RPBE gives the (001) facet of Ti-Tc-Al compound Ti$_2$TcAl (space group Pmma, orthorhombic) (slab: large) a Cl adsorption energy (RPBE) of -1.66 eV, a ΔE$_{ads}$(OH) at the RPBE level of -1.38 eV and a RPBE-calculated ΔE$_{ads}$(Cl) − ΔE$_{ads}$(OH) of -0.28 eV.
RPBE gives the (0001) facet of Mg$_{32}$Hf$_4$BiN$_3$ (magnesium hafnium bismuth nitride) (space group P$\bar{3}$m1, trigonal) a Cl adsorption energy (RPBE) of -0.56 eV, a ΔE$_{ads}$(OH) at the RPBE level of -1.09 eV and a RPBE-calculated ΔE$_{ads}$(Cl) − ΔE$_{ads}$(OH) of 0.53 eV.
RPBE predicts that ZnSc$_{11}$N$_{12}$ (zinc scandium nitride) (space group Cmmm, orthorhombic) (slab: large) (remark: +0.11 eV on another face) has a Cl adsorption energy (RPBE) of -0.18 eV.
RPBE gives the (0001) facet of Ir$_{14}$Zn$_{14}$B (iridium zinc boride) (space group P3, trigonal) (slab: large) a Cl adsorption energy (RPBE) of -1.26 eV, a ΔE$_{ads}$(OH) at the RPBE level of -1.35 eV and a RPBE-calculated ΔE$_{ads}$(Cl) − ΔE$_{ads}$(OH) of 0.09 eV.
RPBE gives the (11$\bar{2}$1) facet of Mg-Be-Ga compound Mg$_3$BeGa$_5$ (space group P$\bar{6}$2m, hexagonal) (slab: large) (remark: relaxed again to a volume 8% larger than its try's) a Cl adsorption energy (RPBE) of -1.46 eV, a ΔE$_{ads}$(OH) at the RPBE level of -1.27 eV and a RPBE-calculated ΔE$_{ads}$(Cl) − ΔE$_{ads}$(OH) of -0.19 eV.
RPBE predicts that the Ru-Ga-Al compound RuGa$_2$Al$_4$ (space group Cmcm, orthorhombic) (slab: large) has a Cl adsorption energy (RPBE) of -1.44 eV.
RPBE gives the (112) surface of VAl2Ge (space group I4/mmm) (slab: large) a Cl adsorption energy (RPBE) of -0.94 eV, a ΔE$_{ads}$(OH) at the RPBE level of -0.88 eV and a RPBE-calculated ΔE$_{ads}$(Cl) − ΔE$_{ads}$(OH) of -0.06 eV.
RPBE gives the (0001) facet of Mg$_2$Ti$_2$C (magnesium titanium carbide) (space group P$\bar{3}$m1, trigonal) (slab: large) a Cl adsorption energy (RPBE) of -1.91 eV, a ΔE$_{ads}$(OH) at the RPBE level of -1.60 eV and a RPBE-calculated ΔE$_{ads}$(Cl) − ΔE$_{ads}$(OH) of -0.30 eV.
RPBE gives the (001) facet of Cu$_{29}$Be$_3$Ge$_4$ (copper beryllium germanide) (space group Cm, monoclinic) a Cl adsorption energy (RPBE) of -1.11 eV, a ΔE$_{ads}$(OH) at the RPBE level of -1.51 eV and a RPBE-calculated ΔE$_{ads}$(Cl) − ΔE$_{ads}$(OH) of 0.40 eV.
RPBE predicts that the (001) facet of TiSnTe (titanium tin telluride) (space group P4/nmm, tetragonal) (slab: large) has a Cl adsorption energy (RPBE) of -0.46 eV.
RPBE predicts that the (110) surface of MgAgAl (space group Cmcm) has a Cl adsorption energy (RPBE) of -1.53 eV, a ΔE$_{ads}$(OH) at the RPBE level of -1.31 eV and a RPBE-calculated ΔE$_{ads}$(Cl) − ΔE$_{ads}$(OH) of -0.22 eV.
RPBE predicts that the (111) facet of Ti-Zn-Al compound TiZn$_2$Al (space group P4/mmm, tetragonal) has a Cl adsorption energy (RPBE) of -1.65 eV, a ΔE$_{ads}$(OH) at the RPBE level of -1.22 eV and a RPBE-calculated ΔE$_{ads}$(Cl) − ΔE$_{ads}$(OH) of -0.43 eV.